Computed values

Task: estimate the r²SCAN result for Mn3ZnC (space group Pm-3m).
Answer: shear modulus of elasticity 92.5 GPa and tensile modulus 221 GPa

Q: What does r²SCAN give for orthorhombic TiVN (space group Pnma, orthorhombic)?
A: The shear modulus of elasticity is 147 GPa and the tensile modulus is 366 GPa.

Q: What does GGA-PBE give for PrOs2 (space group Fd-3m)?
A: The shear modulus of elasticity is 21 GPa and the tensile modulus is 60 GPa.

Q: What does r²SCAN give for orthorhombic cobalt digermanide (space group Cmce, orthorhombic)?
A: The shear modulus of elasticity is 78 GPa and the tensile modulus is 199 GPa.

Task: estimate the r²SCAN result for monoclinic Sr₂Mg(BO₃)₂ (space group C2/m, monoclinic).
Answer: shear modulus of elasticity 55 GPa and tensile modulus 142 GPa

Task: estimate the r²SCAN result for cubic CsNaGeF₆ (space group F-43m, cubic).
Answer: shear modulus of elasticity 11 GPa and tensile modulus 29 GPa

Q: What does r2SCAN+rVV10 give for Tl2SiTeO6 (space group P-31c)?
A: The shear modulus of elasticity is 31 GPa and the tensile modulus is 76 GPa.

Task: estimate the r²SCAN result for hexagonal LaNi₄Zn (space group P-6m2, hexagonal).
Answer: shear modulus of elasticity 54.3 GPa and tensile modulus 144 GPa

Q: What does r2SCAN+rVV10 give for Cs2ZnSi2As4 (space group P42/mcm)?
A: The shear modulus of elasticity is 23 GPa and the tensile modulus is 57 GPa.

Task: estimate the r2SCAN+rVV10 result for monoclinic mercury(I) oxide (space group P2₁/c, monoclinic).
Answer: shear modulus of elasticity 13 GPa and tensile modulus 34 GPa

Q: What does r²SCAN give for hexagonal Hf₃Pd₂CuAl₃ (space group P-62m, hexagonal)?
A: The shear modulus of elasticity is 53 GPa and the tensile modulus is 143 GPa.

Q: What does r²SCAN give for ThCoAl2Si (space group I4mm)?
A: The shear modulus of elasticity is 71 GPa and the tensile modulus is 178 GPa.

Task: estimate the r²SCAN result for tetragonal Eu₂BiO₂ (space group I4/mmm, tetragonal).
Answer: shear modulus of elasticity 24 GPa and tensile modulus 60 GPa

Q: What does r²SCAN give for cubic Ca₂OsH₆ (space group Fm-3m, cubic)?
A: The shear modulus of elasticity is 44.9 GPa and the tensile modulus is 109 GPa.

Task: estimate the GGA-PBE result for orthorhombic La₃Pt₄Zn₄ (space group Immm, orthorhombic).
Answer: shear modulus of elasticity 24.3 GPa and tensile modulus 67 GPa

Task: estimate the r²SCAN result for cubic ZrB₆ (space group Pm-3m, cubic) (spin-unpolarized).
Answer: shear modulus of elasticity 54 GPa and tensile modulus 149 GPa

Task: estimate the r2SCAN+rVV10 result for FeGa₂O₄ spinel.
Answer: shear modulus of elasticity 67.9 GPa and tensile modulus 183 GPa

Task: estimate the r²SCAN result for tetragonal K₄Cd₂SnAs₄ (space group I-42m, tetragonal).
Answer: shear modulus of elasticity 12 GPa and tensile modulus 31 GPa

Q: What does r2SCAN+rVV10 give for hexagonal KLaO₂ (space group P6₃/mmc, hexagonal)?
A: The shear modulus of elasticity is 35 GPa and the tensile modulus is 91 GPa.

Task: estimate the GGA-PBE result for orthorhombic La₄ScMg₃ (space group Cmmm, orthorhombic).
Answer: shear modulus of elasticity 19 GPa and tensile modulus 48 GPa

Task: estimate the r²SCAN result for BaZn2As2 (space group P-3m1).
Answer: shear modulus of elasticity 35 GPa and tensile modulus 87 GPa

Task: estimate the r²SCAN result for orthorhombic Mo₂PdB₃ (space group Cmcm, orthorhombic).
Answer: shear modulus of elasticity 141 GPa and tensile modulus 364 GPa

Task: estimate the r²SCAN result for Ca3WO6 (space group P21/c).
Answer: shear modulus of elasticity 70 GPa and tensile modulus 177 GPa

Task: estimate the r2SCAN+rVV10 result for monoclinic Ba₃Sn₂O₅(OH)₄ (space group C2/m, monoclinic).
Answer: shear modulus of elasticity 54 GPa and tensile modulus 138 GPa

Q: What does r²SCAN give for La3Ga (space group P63/mmc)?
A: The shear modulus of elasticity is 18 GPa and the tensile modulus is 46 GPa.

Q: What does r²SCAN give for orthorhombic Ni₅CuSiAs₂ (space group Amm2, orthorhombic)?
A: The shear modulus of elasticity is 36 GPa and the tensile modulus is 100 GPa.

Q: What does r2SCAN+rVV10 give for monoclinic U₂O₃Cl₄ (space group C2/m, monoclinic)?
A: The shear modulus of elasticity is 24 GPa and the tensile modulus is 61 GPa.

Task: estimate the r2SCAN+rVV10 result for monoclinic gadolinium borate (space group P2₁, monoclinic).
Answer: shear modulus of elasticity 32 GPa and tensile modulus 87 GPa

Q: What does GGA-PBE give for tetragonal Ti₂CrH₆ (space group I4/mmm, tetragonal)?
A: The shear modulus of elasticity is 73 GPa and the tensile modulus is 190 GPa.

Task: estimate the r²SCAN result for orthorhombic GdPd (space group Cmcm, orthorhombic).
Answer: shear modulus of elasticity 23 GPa and tensile modulus 63 GPa

Task: estimate the r²SCAN result for orthorhombic Cs₅Cd₂Tl₁₁ (space group Amm2, orthorhombic).
Answer: shear modulus of elasticity 7 GPa and tensile modulus 18 GPa

Q: What does r²SCAN give for rhombohedral Pt₂Sn₄Bi₃ (space group R-3m, rhombohedral)?
A: The shear modulus of elasticity is 16 GPa and the tensile modulus is 44 GPa.